formula  symmetry  method  phonon-limited mean free path of electrons at 300 K [nm]  phonon-limited resistivity at 300 K [μΩ cm]
Fe6Ga5  C2/m  phonons alone in PBEsol, with the spins held in order, at 300 K  4.8  78.39
Gd2Os3Al  P63/mmc  phonons alone in PBEsol, with the spins held in order, at 300 K  0.9  178.26
Fe8Co2Ga intermetallic  C2/m  phonons alone in PBEsol, with the spins held in order, at 300 K  15.4  12.39
Co5Ni7 intermetallic  Cmmm  phonons alone in PBEsol, with the spins held in order, at 300 K  70.4  2.00